Compound & Symmetry & System & Functional & Result \\
\hline
InGa3P3Sb & P3m1 & (11-20) surface, slab thickness = 6.0 Å & DFT (PBEsol) & surface energy σ 0.6 J/m2 \\
Fe6Co4PdNi & P2/m & neutral Pd on the Co site (PdCo) (site 1 of 2), 24-atom cell, chemical potentials of the pure elements & DFT (PBEsol) & defect formation enthalpy ΔH_f 0.4 eV \\